DFT results

Formula, Symmetry, Case, Functional, Remark, Result
cadmium monosulfide (CdS), P6_3mc, "wurtzite phase, under pure shear stress on the (10-10) plane in the [-12-10] direction", DFT-PBEsol, -, τ_true(γ = 1.4%) 0.24 GPa; τ_true(γ = 3.5%) 0.58 GPa; τ_true(γ = 7%) 1.14 GPa; τ_true(γ = 10.5%) 1.64 GPa; τ_true(γ = 14%) 2.07 GPa; τ_true(γ = 17.5%) 2.40 GPa
germanium (Ge), Fd-3m, "ordered C-for-Ge substitution (1 per 16 Ge sites), electrically neutral F-43m cell of Ge15C, shear loading along [11-2] on (111), fully relaxed apart from the imposed shear", RPBE, -, τ_true(γ = 1.4%) 0.51 GPa; τ_true(γ = 3.5%) 1.24 GPa; τ_true(γ = 7%) 2.34 GPa; τ_true(γ = 10.5%) 3.27 GPa; τ_true(γ = 14%) 3.99 GPa; τ_true(γ = 17.5%) 4.36 GPa
barium difluoride (BaF2), Fm-3m, "fluorite structure, (111)[11-2] shear, other stress components relaxed", DFT-PBEsol, -, τ_true(γ = 21%) 5.41 GPa; τ_true(γ = 24.5%) 6.32 GPa
tungsten(IV) sulfide (WS2), P6_3/mmc, "2H, relaxed (pure) shear in the (0001)[2-1-10] system", r2SCAN+rVV10, -, τ_true(γ = 1.4%) 0.24 GPa; τ_true(γ = 3.5%) 0.50 GPa; τ_true(γ = 5.2%) 0.64 GPa; τ_true(γ = 6.1%) 0.67 GPa; τ_true(γ = 7%) 0.68 GPa; τ_true(γ = 7.9%) 0.67 GPa
boron monoarsenide (BAs), F-43m, fully relaxed (110)[1-10] shear deformation, DFT-r2SCAN, -, τ_true(γ = 1.4%) 1.55 GPa; τ_true(γ = 3.5%) 3.87 GPa; τ_true(γ = 7%) 7.66 GPa; τ_true(γ = 10.5%) 11.3 GPa; τ_true(γ = 14%) 14.6 GPa; τ_true(γ = 17.5%) 17.3 GPa
hafnium metal (Hf), P6_3/mmc, fully relaxed (10-10)[-12-10] shear deformation, DFT-PBEsol, -, τ_true(γ = 14%) 3.13 GPa
trinickel aluminide (Ni3Al), Pm-3m, "L1₂, (111) plane, [-1-12] shear direction, other stresses zero", RPBE, past the first instability in PBEsol, τ_true(γ = 17.5%) 12.2 GPa; τ_true(γ = 21%) 13.8 GPa; τ_true(γ = 24.5%) 14.8 GPa; τ_true(γ = 28%) 15.3 GPa; τ_true(γ = 31.5%) 15.1 GPa; τ_true(γ = 35%) 14.1 GPa
gallium(III) antimonide (GaSb), F-43m, "shear plane (111), shear direction [11-2], constant isotropic confining pressure 8 GPa, all other stresses relaxed, stress and strain zeroed after pressurization", RPBE, -, τ_true(γ = 1.4%) 0.35 GPa; τ_true(γ = 3.5%) 0.83 GPa; τ_true(γ = 7%) 1.54 GPa; τ_true(γ = 10.5%) 2.10 GPa; τ_true(γ = 14%) 2.47 GPa; τ_true(γ = 17.5%) 2.66 GPa
platinum cobaltate (PtCoO2), R-3m, "delafossite structure, in shear on (0001) along [01-10], other stresses relaxed", RPBE, -, τ_true(γ = 21%) 16.7 GPa; τ_true(γ = 24.5%) 19.7 GPa; τ_true(γ = 28%) 22.5 GPa; τ_true(γ = 31.5%) 24.9 GPa; τ_true(γ = 35%) 26.0 GPa; τ_true(γ = 35.9%) 25.7 GPa